DFT results

crystal & space group & system & measured & theory & remark & result \\
\hline
LiLaBi$_2$ & P4/nmm & uniaxial [110] strain of -0.75% & - & r²SCAN & doubtful & density of states within about 0.2 eV of the Fermi level 0.176 states/eV per atom; energy relative to the unstrained cell 0.497 meV/atom \\
TiCrSb & P-62m & - & - & PBE & - & density of states within about 0.2 eV of the Fermi level 0.884 states/eV per atom; spin polarisation near the Fermi level -7.29 %; largest spin moment on one atom 2.216 μB \\
Ba$_2$TiRuO$_6$ & P4/mmm & (001)-plane biaxial strain: -1% & - & TPSS & - & density of states within about 0.2 eV of the Fermi level 0.311 states/eV per atom; spin polarisation near the Fermi level 23.32 % \\
Co$_3$GeSi$_2$ & Cmmm & (010)-plane biaxial strain: +2% & - & vdW-DF & - & density of states within about 0.2 eV of the Fermi level 0.886 states/eV per atom; spin polarisation near the Fermi level -55.60 %; largest spin moment on one atom 0.581 μB \\
SiGe & P6$_3$/mmc & - & - & PBEsol & - & density of states within about 0.2 eV of the Fermi level 0.365 states/eV per atom; mean Fermi velocity 11.18 10⁵ m/s; energy relative to the Cm structure 256.7 meV/atom \\
VSi & Cmmm & - & - & rSCAN & - & density of states within about 0.2 eV of the Fermi level 0.645 states/eV per atom; mean Fermi velocity 4.895 10⁵ m/s \\
AgAuIn2O4 & P-6m2 & - & - & PBEsol & doubtful & density of states within about 0.2 eV of the Fermi level 0.082 states/eV per atom \\
Pt$_2$Ge & P6$_3$/mmc & at 6 gigapascals & - & revTPSS & - & density of states within about 0.2 eV of the Fermi level 0.577 states/eV per atom \\
TiN & - & lattice fixed to that of TiC & unstrained TiN (Fm-3m): shear modulus 173 GPa (Brillouin scattering), Young's modulus 440 GPa; unstrained TiN (cubic, Fm-3m): C11 625 GPa, C12 165 GPa & PBEsol & - & density of states within about 0.2 eV of the Fermi level 0.438 states/eV per atom; mean Fermi velocity 6.882 10⁵ m/s; shear modulus (Hill average) 169.2 GPa; Young's modulus (Hill average) 407.4 GPa; elastic constant C11 476.6 GPa; elastic constant C12 106.3 GPa \\
RuCoSnAl & P4mm & on the lattice of RuCoGaAl & - & optB88-vdW & - & density of states within about 0.2 eV of the Fermi level 0.419 states/eV per atom; mean Fermi velocity 3.496 10⁵ m/s; largest spin moment on one atom 0.000 μB \\
PdNiGeSi & P2$_1$/m & - & - & optB88-vdW & - & density of states within about 0.2 eV of the Fermi level 0.361 states/eV per atom \\
Co$_2$NiSi$_6$ & P$\bar{3}$m1 & - & - & PBEsol & - & density of states within about 0.2 eV of the Fermi level 0.229 states/eV per atom \\
FeCo$_3$PdNi$_3$ & P$\bar{4}$m2 & uniaxial [001] strain of -2.4% & - & LDA & - & density of states within about 0.2 eV of the Fermi level 1.162 states/eV per atom; spin polarisation near the Fermi level -63.07 %; largest spin moment on one atom 2.502 μB \\
ZrIr$_3$Si$_3$Ge & Pm & - & - & PBE & - & density of states within about 0.2 eV of the Fermi level 0.287 states/eV per atom \\
Ti5C2N3 & I4/mmm & -1% biaxial strain in the (110) plane & - & PBEsol & - & density of states within about 0.2 eV of the Fermi level 0.325 states/eV per atom; energy relative to the unstrained cell 4.323 meV/atom; mean in-plane stress, positive in tension -7.289 GPa \\
Ti$_3$Pb$_2$S$_2$ & R$\bar{3}$m & - & - & PBE & - & density of states within about 0.2 eV of the Fermi level 0.798 states/eV per atom \\
NaScAl$_4$ & Pm & - & - & PW91 & - & density of states within about 0.2 eV of the Fermi level 0.485 states/eV per atom \\
WSbI & P$\bar{6}$m2 & - & - & rev-vdW-DF2 & - & density of states within about 0.2 eV of the Fermi level 0.927 states/eV per atom \\
MoMn$_5$Ir$_2$ & Amm2 & (010)-plane biaxial strain: +1.6% & - & BLYP & - & density of states within about 0.2 eV of the Fermi level 1.160 states/eV per atom \\
ZrMoN$_2$ & P$\bar{6}$m2 & (0001)-plane biaxial strain: +3% & - & PBEsol & - & density of states within about 0.2 eV of the Fermi level 0.276 states/eV per atom; mean Fermi velocity 2.288 10⁵ m/s; energy relative to the unstrained cell 33.72 meV/atom; mean in-plane stress, positive in tension 16.24 GPa \\
ZrTiN & Cmmm & uniaxial [010] strain of -1% & - & PBE & - & density of states within about 0.2 eV of the Fermi level 0.531 states/eV per atom; energy relative to the unstrained cell 1.456 meV/atom; uniaxial stress, positive in tension -3.339 GPa \\
As$_2$AlNP$_2$ & P3m1 & - & - & PBE & - & density of states within about 0.2 eV of the Fermi level 0.370 states/eV per atom \\
HfZrCrN$_3$ & Imm2 & at 8 gigapascals & - & r²SCAN & doubtful & density of states within about 0.2 eV of the Fermi level 0.406 states/eV per atom \\
RuCoAl2 & P4/mmm & - & - & r²SCAN & - & density of states within about 0.2 eV of the Fermi level 0.455 states/eV per atom; mean Fermi velocity 4.784 10⁵ m/s \\
TaVC$_2$ & R$\bar{3}$m & - & - & PBEsol & - & density of states within about 0.2 eV of the Fermi level 0.418 states/eV per atom; mean Fermi velocity 4.823 10⁵ m/s \\
CoCrGe$_2$ & P2$_1$ & - & - & PW91 & - & density of states within about 0.2 eV of the Fermi level 0.709 states/eV per atom; spin polarisation near the Fermi level -17.82 %; largest spin moment on one atom 0.817 μB \\
Ni$_3$TeP$_3$Cl$_3$ & R3 & uniaxial [0001] strain of -1.6% & - & PBE+D3(BJ) & - & density of states within about 0.2 eV of the Fermi level 0.641 states/eV per atom; energy relative to the unstrained cell 0.504 meV/atom; uniaxial stress, positive in tension -0.489 GPa \\
ZrSe$_2$ & P6$_3$/mmc & - & - & PBE+D3(BJ) & doubtful & density of states within about 0.2 eV of the Fermi level 0.223 states/eV per atom \\
MgGeSi2N4 & I-4 & at 8 GPa & - & TPSS & - & density of states within about 0.2 eV of the Fermi level 0.049 states/eV per atom \\
CdI2-type VTe$_2$ & - & - & - & LDA & - & density of states within about 0.2 eV of the Fermi level 0.877 states/eV per atom; largest spin moment on one atom 0.000 μB \\
LaMnO$_3$ & Pm$\bar{3}$m & - & LaMnO3 (orthorhombic, Pnma): ordered moment 3.7 μB (for Mn, 4.2 K) & vdW-DF-cx & - & density of states within about 0.2 eV of the Fermi level 0.235 states/eV per atom; spin polarisation near the Fermi level -25.83 %; largest spin moment on one atom 3.269 μB \\
BaCa & Pm$\bar{3}$m & - & - & PBEsol & - & density of states within about 0.2 eV of the Fermi level 1.692 states/eV per atom; mean Fermi velocity 2.390 10⁵ m/s \\